Ru2CuAl6 (C2/c) by HSE06 (remark: doubtful: it includes the strain energy of another functional's geometry) -> energy relative to the Immm order 3.857 meV/atom
Na2GaI3 (C2/m), C2/m order by SCAN (remark: doubtful: it includes the strain energy of another functional's geometry) -> energy relative to the Immm order 1.818 meV/atom